{"formula": "a single Ru adatom on Ta(110) under 3% of biaxial tension", "xc": "r²SCAN+rVV10", "shortest adatom–Ta bond length at the saddle point of the hop with the lowest activation energy [Å]": 2.36, "elevation above the unadsorbed surface's outermost atom at the activated state of the easiest hop [Å]": 1.76, "net Bader charge at the saddle point of the lowest-energy hopping path [e]": -0.93, "magnitude of the Hirshfeld atomic spin population N↑ − N↓ of the adatom at the easiest hop's saddle point [μ_B]": 0.00}